Computed values

formula; space group; system; functional; result
Sc3MoN4; P2/c; -; r2SCAN; "a-axis length 5.451 Å; lattice constant b 6.273 Å; c 5.357 Å"
Sc3GeS2; P-3m1, no. 164; -; r2SCAN; "a-axis length 3.761 Å; c 9.260 Å; volumetric mass density 3.975 g/cm3; average nearest-neighbor distance 2.648 Å; min. internuclear distance 2.630 Å"
BaMn2PAs; I4mm, no. 107; germanium atom occupying an arsenic lattice site (Ge_As), on 1 of 5 sublattice sites; r2SCAN; "a-axis length 3.862 Å; c 13.44 Å; average nearest-neighbor distance at the 4-coordinate dopant site 2.430 Å; relative change in mean atomic volume 1.204 %"
chalcopyrite copper indium sulfide; I-42d, no. 122; boron atom occupying an indium lattice site (B_In), on 1 of 8 sublattice sites; r2SCAN; "a-axis length 5.448 Å; c 10.91 Å; average nearest-neighbor distance at the 4-coordinate dopant site 1.991 Å; relative change in mean atomic volume -4.585 %"